DFT results

Crystal; Space group; Theory; Doping-limit window width [eV]
Ga3In2As3S3; Pmm2; derived from HSE06, and from the study of doping limits (r2SCAN, against HSE06's band edges); 1.07
ZnCd4O5; R3m; derived from HSE06, and from the study of doping limits (r2SCAN, against HSE06's band edges); 2.41
Zn3CdO4; Pmn21; derived from HSE06, and from the study of doping limits (r2SCAN, against HSE06's band edges); 3.58
ZnBa2As2; Ibam; derived from HSE06, and from the study of doping limits (r2SCAN, against HSE06's band edges); 1.28
GaInO3 II; -; derived from HSE06, and from the study of doping limits (r2SCAN+rVV10, against HSE06's band edges); 3.83
Sc11Ta3O24; P1; derived from HSE06, and from the study of doping limits (r2SCAN, against HSE06's band edges); 2.08
AlYSe3; Pm; derived from HSE06, and from the study of doping limits (r2SCAN, against HSE06's band edges); 2.30
BeZn2O3; Imm2; derived from HSE06, and from the study of doping limits (r2SCAN, against HSE06's band edges); 4.02
Ga2SbP; I-42d; derived from HSE06, and from the study of doping limits (r2SCAN, against HSE06's band edges); 2.26
wurtzite-stannite CdCu2GeS4; Pmn21; derived from HSE06, and from the study of doping limits (r2SCAN, against HSE06's band edges); 0.90
HgInAlTe4; I-4; derived from HSE06, and from the study of doping limits (r2SCAN+rVV10, against HSE06's band edges); 1.04
GeSiS4; I-4; derived from HSE06, and from the study of doping limits (r2SCAN+rVV10, against HSE06's band edges); 3.01